When Zr2Cu3AgSn4 [C222] is calculated with PBEsol, the DOS within ~0.2 eV of E_F is 0.430 states/eV per atom.
When lithium niobate-type MgTiO3 (+0.75% uniaxial strain along [1-100]) is calculated with HSE06 (remark: doubtful: two programs disagree under PBEsol), the effective mass of electrons is 1.72 mₑ.
We ran SevenNet-l3i5 (machine-learned potential) on Mg2ZrCu [P4/mmm] and found that its E_f is -0.02 eV per atom.
We ran HISS on orthorhombic La2YMn4Sn4 [Immm] (at 2 GPa) (remark: not the ground state) and found that its DOS within ~0.4 eV of E_F is 0.449 states/eV per atom, its DOS spin polarization near E_F is -51.55 % and its largest atomic spin magnetic moment is 4.497 μB.
We ran HSE06+D3(BJ) on monoclinic InNbS3 [P21/m] (remark: doubtful: it includes the strain energy of another functional's geometry) and found that its E_f is -0.90 eV per atom.
When orthorhombic Mg2SnS4 [Cmc21] is calculated with HSE06, the E_f is -0.99 eV per atom.
When monoclinic Cu4Al2InBS8 [C2] is calculated with PET-OMAD-S (machine-learned potential), the average volume per atom is 17.5 Å^3/atom.
When hexagonal Nb5AlC2 [P-6m2] is calculated with vdW-DF2, the DOS within ~0.2 eV of E_F is 0.670 states/eV per atom.
When NbPt3 [Pmmn] is calculated with SCAN, the DOS within ~0.2 eV of E_F is 0.580 states/eV per atom.
When orthorhombic Zn4InPbSi2As8 [Amm2] (+1% uniaxial strain along [010]) is calculated with r2SCAN, the DOS within ~0.4 eV of E_F is 0.303 states/eV per atom, the E_strain is 0.375 meV/atom and the uniaxial stress (tension positive) is 0.765 GPa.
When La2Pt8NiPd [P-6m2] is calculated with SCAN+rVV10, the DOS within ~0.4 eV of E_F is 0.690 states/eV per atom.
We ran PBEsol on monoclinic ScMnBr5 [C2/c] and found that its average volume per atom is 31.8 Å^3/atom.
When orthorhombic Ti3TaNb2GeSi2 [Imm2] is calculated with PBEsol, the average volume per atom is 15.7 Å^3/atom.
We ran PBEsol on cubic Cs2NaSmCl6 [Fm-3m] (at 4 GPa) and found that its average volume per atom is 27.1 Å^3/atom.
We ran LDA on AuCl3 [P21/c] (at 2 GPa) and found that its effective mass of electrons is 1.67 mₑ.
When Hf4NbGa3 [I4/mmm] is calculated with MACE-MPA-0 (machine-learned potential), the Voigt–Reuss–Hill shear modulus is 36.25 GPa, the E_Hill is 100.1 GPa, the elastic constant C11 is 195.5 GPa, the elastic constant C12 is 85.70 GPa, the elastic constant C13 is 130.3 GPa and the elastic constant C33 is 194.9 GPa.